Calculated properties

Compound & Symmetry & System & Theory & Remark & net magnetization [μB/atom] \\
\hline
monoclinic Pb$_{2}$FeBiO$_{6}$(010) surface & C2/m & 8.5 Å film & DFT-HSE06 & not the ground state & 0.37 \\
Co3Ga & - & (100) film, about 7 Å thick, with Sn for the outermost Ga & DFT-HSE06 & - & 1.29 \\
monoclinic MgCr$_{5}$Te$_{3}$Se$_{5}$ & Cm & - & TPSS & - & 1.14 \\
rock-salt NpSe & - & - & DFT-HSE06 & - & 2.06 \\